Calculated properties

SCAN predicts that SnHfS2Te2 (Imma) (-2.4% biaxial strain in the (001) plane) has a DOS near E_F (about ±0.4 eV) of 0.279 states/eV per atom.

MACE-MPA-0 (machine-learned potential) predicts that NiGe3S4 (Pmmm) has a volume of 18.4 Å³ per atom.

DFT-r2SCAN gives HfTiZr4Si4 (P4/m) (+2% biaxial strain in the (001) plane) a strain perpendicular to the (001) plane of -1.858 %.

HSE06+D3(BJ) gives Nb2PtTe6 (C2/m) a DOS near E_F (about ±0.2 eV) of 0.337 states/eV per atom.